Simulation summary

Al3ScLa2 (R-3m) was studied in DFT (r2SCAN), where its states at the Fermi level per eV per atom of its element (La 5d) equals 0.45, its states at the Fermi level per eV per atom of its element (La 4f) equals 0.082, its states at the Fermi level per eV per atom of its element (Sc 3d) equals 0.85 and its states at the Fermi level per eV per atom of its element (Al 3p) equals 0.19.

Within DFT (r2SCAN), CoMnB3 (Cmcm) is found to have a states at the Fermi level per eV per atom of its element (Mn 3d) of 0.46, a states at the Fermi level per eV per atom of its element (Co 3d) of 0.63 and a states at the Fermi level per eV per atom of its element (B 2p) of 0.11.

BaAu2Zn3 (P6/mmm) was studied in DFT (r2SCAN), where its states at the Fermi level per eV per atom of its element (Ba 5d) equals 1.09, its states at the Fermi level per eV per atom of its element (Au 5d) equals 0.090 and its states at the Fermi level per eV per atom of its element (Zn 3d) equals 0.007.

Within DFT (r2SCAN), Sr2FeCuSn4 (Amm2) is found to have a states at the Fermi level per eV per atom of its element (Sr 4d) of 0.30, a states at the Fermi level per eV per atom of its element (Fe 3d) of 0.87, a states at the Fermi level per eV per atom of its element (Cu 3d) of 0.13, a states at the Fermi level per eV per atom of its element (Sn 5s) of 0.038 and a states at the Fermi level per eV per atom of its element (Sn 5p) of 0.34.